Computed values

## a free-standing (001) film of 6 cation layers cut from antipolar orthorhombic (Pbca) HfO2, indexed on a 10.0 × 5.2 × 5.0 Å cell, bare, doped with 1 La for Hf and 1 interstitial H per 52 Å² cell, dopants in the middle layers
one-shot HSE06 on r2SCAN+rVV10 orbitals and geometries results
remark: not checked against measurements; includes a rearrangement of a face
solution energy E_sol referenced to h-La2O3, H2O and m-HfO2: 0.504 eV per La

## freestanding ZrO2 membrane with (010) faces and 6 cation layers, derived from the polar oIII polymorph (Pca2_1), polar axis c, 2×1 cell, bare, doped with 2 La for Zr and 1 O vacancy per 54 Å² cell, dopants in the middle layers
PBEsol on r2SCAN+rVV10 geometries results
remark: not checked against measurements; the doped film is only metastable
La dopant formation energy with hexagonal La2O3 as source and monoclinic ZrO2 as sink: -0.093 eV per La
magnitude of the dopant-induced change in the vacuum potential step across the slab: 0.57 eV